| crystal | case | theory | remark | result |
|---|---|---|---|---|
| reaction Mo(CH3C(CH2)(CH3)N)((CH3)3CN)(N(CH3)2)2* → Mo((CH3)3CN)(N(CH3)2)2* + CH3C(CH2)(CH3)N* on Si-terminated Mo3Si(110) | - | r2SCAN+rVV10//rev-vdW-DF2 | this method puts whole depositions too far uphill | reaction energy relative to isolated adsorbed species, without coadsorbate interactions -0.37 eV |
| pristine p(2×2)-reconstructed Ge(100) with buckled dimers | reacted SiH2I2 (split into H2ISi (on Ge) and I (on Ge)), θ = 0.78 nm⁻² | r2SCAN on r2SCAN+rVV10 geometries | other products may be lower | vacuum level (VL) shift due to the adsorbate, referenced to the adsorbate-free surface -0.09 eV |
| the gas-phase reaction Ta(NtBu)(NMe2)3 + NH3 → Ta(NtBu)(NH2)(NMe2)2 + HNMe2 | - | ωB97M(2)//PBE0-D3(BJ) | not checked against measurements; the barrier from the reactants' complex may be much higher | enthalpy of activation at 298 K (one step, relative to separated reactants) 28.5 kJ mol⁻¹ |
| gas-phase reaction BCl2(NMe2) → BCl(NMe2) + Cl | - | a collision-limit estimate on PBE0-D3(BJ) | not checked against measurements | upper-bound log10 k(p→∞) at 200 °C, with k in s⁻¹ -36.9; upper-bound log10 k(p→∞) at 300 °C, with k in s⁻¹ -27.4; upper-bound log10 k(p→∞) at 400 °C, with k in s⁻¹ -20.8 |